Computed values

Task: estimate the r2SCAN result for amorphous SiO₂ covered by BaPt (remark: a learned potential made the glass).
Answer: unrelaxed work of separation 1.349 J/m²

Task: estimate the r2SCAN result for the 193Ir Mössbauer effect in Ta₆NbIr (Cmmm, orthorhombic).
Answer: quadrupole splitting (Ir) 0.33 mm/s, field gradient Vzz (Ir) 2.07 ×10²¹ V/m² and field gradient's asymmetry (Ir) 0.37

Task: estimate the r²SCAN with HSE06 band edges result for La on Th's site in Rb2ThF6 (P-62m).
Answer: transition level above valence band (+1/0) 0.53 eV

Q: What does r²SCAN+SOC give for V₂O₂(OH)₃ (Cm, monoclinic)?
A: The magnetic anisotropy constant is 0.025 MJ/m³ and the magnetic anisotropy energy is 0.0067 meV per magnetic atom.

Q: What does r2SCAN give for the 193Ir Mössbauer effect in Y₂MgIrO₆ (R3, rhombohedral)?
A: The quadrupole splitting (Ir) is -4.58 mm/s, the field gradient Vzz (Ir) is -29.6 ×10²¹ V/m² and the field gradient's asymmetry (Ir) is 0.12.

Q: What does r2SCAN give for Zr₄FeSi (P4/mcc, tetragonal)?
A: The Curie temperature is 509 K and the magnon bandwidth is 356 meV.

Task: estimate the r²SCAN+rVV10 result for CaYRh (I4mm, tetragonal).
Answer: field gradient Vzz (Rh) 2.52 ×10²¹ V/m²

Q: What does r²SCAN+rVV10 give for cubic BN (110) covered by NbAs (001)?
A: The interface dipole is -1.14 eV.